Calculated properties

[PET-MAD-S 1.6 (machine-learned potential)] Ge2Si9C [P3m1]: bulk elastic modulus = 92 GPa
[CHGNet 0.3.0 (machine-learned potential)] orthorhombic TiNiSi, (001)-plane biaxial strain: +2%, cell clamped out of plane: energy relative to the unstrained structure = 8.961 meV atom⁻¹, direction-averaged in-plane stress σip (positive for tension) = 5.476 GPa
[PBE] omega-phase titanium, under 12 GPa pressure: volumetric change = -8.747 %
[PBE+D3(BJ)] Mo4SSe7 [P3m1], -3.6% biaxial strain in the (0001) plane: energy relative to the unstrained structure = 39.23 meV atom⁻¹, direction-averaged in-plane stress σip (positive for tension) = -9.406 GPa